First-principles data

GaAs, O$_{\mathrm{As}}$-Sn$_{\mathrm{Ga}}$ associate, charge +1, spin 1/2, about C3v symmetry, nucleus: As with 3 Ga at 2.46 to 2.47 Å and 1 Sn at 2.61 Å, 2.61 Å from the atom with the most spin, mean of 3 alike by HSE06 (remark: this charge is never the stable one; the isotropic part lacks core polarization; in a test radical the isotropic part was over 25% off the all-electron value) → ⁷⁵As isotropic hyperfine coupling constant a$_{iso}$ 14.5 MHz, axial component T of the As-75 hyperfine tensor (A∥ = a$_{iso}$ + 2T) 30.9 MHz